crystal	case	theory	remark	energy of the heaped or upright form less the flat-lying form [eV]
Zn4 cluster on H-terminated Si(111) (one H per top Si atom)	no chemical reaction with the support	PBEsol	the same calculation in r2SCAN+rVV10 missed its lab check	-0.32
Mo_4 cluster on α-cristobalite SiO2(101) (2.4 OSiMe3/nm², 2.4 OH/nm²)	no chemical reaction with the support	r2SCAN+rVV10	this method missed its lab check; may include a change of the surface itself; an atom lies within the surface; rests on an intact structure that is metastable against reacting with the surface; the flat form may be barely stable, or a saddle; the flat form isn't level	-0.56
3-atom Pd cluster on the bare TiN(100) surface	no chemical reaction with the support	PBEsol	the same calculation in r2SCAN+rVV10 missed its lab check	0.23
a 6-atom Co cluster on Ru(0001), with a quarter layer of O in hcp hollows (2×2)	unreacted with the surface	RPBE	the same calculation in r2SCAN+rVV10 missed its lab check; a much lower form may have been missed; a larger cell may hold a lower, longer shape; rests on an intact structure that is metastable against reacting with the surface	-0.04
Al_2 cluster on α-Al2O3(0001) hydroxylated with 15.3 bridging OH per nm²	no chemical reaction with the support	PBEsol	the same calculation in r2SCAN+rVV10 missed its lab check	0.09